DFT results

Calculations on O vacancy in low-density a-InGaZnO<sub>4</sub> (density 5.24 g/cm³) (E<sub>F</sub> at the CBM, referenced to ½O<sub>2</sub>) with DD-PBE0 (remark: a learned potential made the glass; not checked against measurements) yield a site-to-site variation (standard deviation) of ΔH<sub>f</sub> for the defect with charge +2 of 0.74 eV.
With r2SCAN, we obtain for an O vacancy holding one H in amorphous In-Ti oxide (In:Ti = 5:1) (Fermi level at the conduction band minimum, against ½O2 and ½H2) (remark: a learned potential made the glass; not checked against measurements; single trapped electrons weren't searched, and may be lower in hybrids) a site-to-site variation (standard deviation) of ΔH<sub>f</sub> for the defect with charge +1 of 0.29 eV.